| Crystal | Space group | System | Theory | Result |
|---|---|---|---|---|
| BiFe₂SbO₆ | Cmc2₁ | - | r2SCAN+U | maximum local magnetic moment 3.79 Bohr magnetons; saturation magnetic polarisation J_s 0.00 T; energy by which FM order is favored over the best competing order -164.9 meV per magnetic atom |
| NiTe₂ | Fd3̄m | reaction: uptake_S | the RPA on a reaction (on r2SCAN's orbitals) | energy released on reaction with solid S (RPA) 0.27 eV per S atom |
| Co₃Ni₂Rh₆Be₂Al₃ | P4/mmm | - | PBEsol | formation enthalpy -0.53 eV atom⁻¹ |
| MoO2F | P4/mmm | - | r2SCAN+rVV10 | formation enthalpy -2.27 eV atom⁻¹ |
| Rb3SmSb2 | Pccm | - | r2SCAN+rVV10 | V/N 46.6 Å3/atom |
| Cs5Au5HgBi4 | P2/c | - | r2SCAN | mass density 7.05 g cm⁻³; energy relative to competing phases 31 meV per atom; cohesive energy per atom 2.40 eV atom⁻¹ |
| ScF₃ | P6̄2c | - | DD-r2SCANH | calculated electronic band gap 12.85 eV |
| InBi₂ | C2/m | - | r2SCAN+rVV10 | V/N 31.5 Å3/atom |
| SnV₂O₅ | C2/c | - | r2SCAN+U+rVV10 | calculated E_g (direct) 1.24 eV |
| Mn₂BiSb | P6̄m2 | - | r2SCAN | total magnetic moment per atom 1.93 μB/atom |
| Rb₆NiPd₂Cr₆Te₁₂ | Fmmm | - | r2SCAN+rVV10 | maximum local magnetic moment 3.53 Bohr magnetons; saturation magnetic polarisation J_s 0.00 T; energy by which FM order is favored over the best competing order -62 meV per magnetic atom |
| NbCo₂As₃ | C2/m | - | r2SCAN+rVV10 | formation enthalpy -0.27 eV atom⁻¹ |